Formula & Symmetry & Case & expt. & Theory & Remark & Theoretical Eg [eV] \\
\hline
W2Ru2Cu3Ni & Cmmm, orthorhombic & - & - & HSE06 & - & 0.00 \\
Bi2SSe2 & C2/m & at 0.5 GPa & - & HSE06+D3(BJ) & - & 1.50 \\
ZnS & P3m1, trigonal & - & ZnS (β (cubic)): band gap = 3.6 eV (direct) & WC & - & 1.86 \\
HfTiRh6 & P4/mmm & +1.2% biaxial strain in the (001) plane & - & HSE06 & - & 0.00 \\
Ba2Ca2AsBiS & I4mm, tetragonal & on the lattice of Ba2Ca2SbBiS & - & r²SCAN & - & 0.88 \\
CsErS2 & P63/mmc & - & - & PBEsol & not the ground state & 0.17 \\
Ti3PO2 & P-3m1, trigonal & - & - & HISS & - & 0.00 \\
Ti7Bi & I4/mmm, tetragonal & +3% biaxial strain in the (110) plane & - & rVV10 & - & 0.00 \\
Rh2Pd3Pt3 & C222, orthorhombic & - & - & HSE06 & - & 0.00 \\
elpasolite Cs2KGaF6 & - & - & - & r2SCANh & - & 8.20 \\
BSe & P-3m1 & - & - & rev-vdW-DF2 & - & 1.80 \\
Ti2Ni4ZnAl & P-3m1 & -3.6% uniaxial strain along [1-100] & - & HISS & - & 0.00 \\
Mn5Fe & Cm & -0.8% biaxial strain in the (100) plane & - & PBEsol & - & 0.00 \\
Hf2Ni3CuAl2 & P3m1, trigonal & - & - & HSE06 & - & 0.00 \\
Au2Ag2Ga & Cmcm & - & - & PBEsol & - & 0.00 \\
CoPdAu2In & P3m1, trigonal & -2% uniaxial strain along [0001] & - & HSE06 & - & 0.00 \\